Calculated properties

According to r2SCAN, an O atom (bonded to 4 In; 3.52 Å from the defect) at interstitial H (charge +1; as a hydroxyl; nearest metals Zn at 2.6 Å, In at 2.7 Å, In at 2.8 Å, Ga at 3.2 Å and Ga at 3.2 Å) in amorphous InGaZnO4 with a low mass density of 5.53 g cm⁻³ (remark: not checked against measurements; a learned potential made the glass; includes a lasting rearrangement of the glass; without the cell's charged background, about 0.2 eV higher per unit of positive charge; with the core hole its sign may differ) has an initial-state contribution to the O 1s binding energy shift from the average over O atoms in the defect-free film of -0.20 eV and an initial-state contribution to the O 1s binding energy shift, referenced to the same atom with no defect present of 0.26 eV.